Computed values

With hybrid DFT (HSE06), we obtain for a lutetium atom occupying a hafnium lattice site in hafnium(IV) oxide (HfO₂) (Pca2₁, no. 29) (charge 0, spin 1/2, about C1 symmetry, nucleus: O with 3 Hf at 2.05 to 2.15 Å, 2.72 Å from the atom with the most spin) (remark: a lower, rearranged state exists; the defect's images may have set the spin's place; the electron may be partly the host's own) a principal ¹⁷O hyperfine value (smallest in size) of 0.90 MHz, a principal ¹⁷O hyperfine value (middle in size) of 1.09 MHz, a principal ¹⁷O hyperfine value (largest in size) of -16.5 MHz and a core-polarization part of the isotropic ¹⁷O hyperfine coupling of 4.83 MHz.